Compound	Space group	System	Functional	Remark	Effective mass of electrons [m0]
HfSi3C4	P3m1	-	GFN1-xTB (tight binding)	doubtful	5.06
ordered Sn0.25Si0.75C	P-43m	-	r²SCAN	-	0.50
ScGa2AlO6 (scandium gallium aluminum oxide)	R3	R3 order with 54% unlike pairs	r²SCAN	-	0.39
Sb2SeTe2	-	two-dimensional crystal, +3% uniaxial strain along a shortest lattice vector	GGA-PBEsol	-	0.10